formula	system	method	remark	q(EF = E_VBM), a-Si₃N₄ [e]	charge state of lowest formation energy at the conduction band minimum of amorphous Si₃N₄ [e]
Sb_Si in the vicinity of the SiO₂/Si₃N₄ heterointerface	layer: amorphous SiO₂, distance from interface 2: 1.3 Å, bonded atoms: 1 N + 3 O	r²SCAN	one site in one model; shallow levels aren't counted	0.00	-1